Simulation summary

| crystal | symmetry | case | method | remark | smallest-magnitude principal value of the ¹⁷O hyperfine tensor [MHz] | principal component of A(¹⁷O) with the second-largest magnitude [MHz] | largest-magnitude principal value of the ¹⁷O hyperfine tensor [MHz] | core-polarization contribution to the ¹⁷O isotropic hyperfine coupling constant [MHz] |
|---|---|---|---|---|---|---|---|---|
| sapphire (alumina) | - | pair made of a Cu interstitial defect and a N-on-O substitution, charge +3, spin 3/2, about C1 symmetry, nucleus: O with 4 Al at 1.90 to 2.09 Å and 1 Cu at 1.98 Å, 3.9 Å from the atom with the most spin | HSE | - | -2.53 | -2.62 | -18.6 | 3.98 |
| HfZrO4 | Pc | Ta on Hf's site, polar orthorhombic phase, Hf and Zr in alternate (001) planes, charge 0, spin 1/2, about C1 symmetry, nucleus: O with 1 Hf at 2.12 Å, 2 Zr at 2.15 to 2.24 Å and 1 Ta at 2.23 Å, 2.23 Å from the atom with the most spin | HSE | - | 2.94 | 4.06 | -6.28 | 1.47 |
| monoclinic ZrO2 | P21/c | Ca on Zr's site next to Ta on Zr's site, charge -2, spin 1/2, about C1 symmetry, nucleus: O with 3 Zr at 2.10 to 2.31 Å and 1 Ta at 2.24 Å, 2.24 Å from the atom with the most spin | HSE | - | 2.78 | 4.76 | -7.45 | 1.41 |
| monoclinic HfO2 | P21/c | S on O's site next to Sc on Hf's site, charge 0, spin 1/2, on the O site with 3 Hf at a mean 2.08 Å, about C1 symmetry, nucleus: O with 2 Hf at 2.04 to 2.07 Å and 1 Sc at 2.25 Å, 2.35 Å from the atom with the most spin | HSE | this charge is never the stable one | -11.0 | -12.0 | -150 | 39.7 |
| beta-gallium oxide | C2/m, no. 12 | pair made of a native O interstitial and an In-on-Ga substitution, charge -1, spin 1/2, on the Ga site with 6 O at a mean 2.00 Å, about C1 symmetry, nucleus: O with 2 Ga at 1.85 to 1.86 Å and 1 In at 2.11 Å, 2.16 Å from the atom with the most spin | HSE | this charge is never the stable one | -6.68 | -6.76 | -111 | 29.4 |
| rutile SnO2 | P42/mnm | Tc on Sn's site, charge 0, spin 3/2, about D2h symmetry, nucleus: O with 1 Tc at 2.03 Å and 2 Sn at 2.07 Å, 2.03 Å from the atom with the most spin, mean of 2 alike | HSE | - | 2.13 | -3.62 | 4.97 | 1.84 |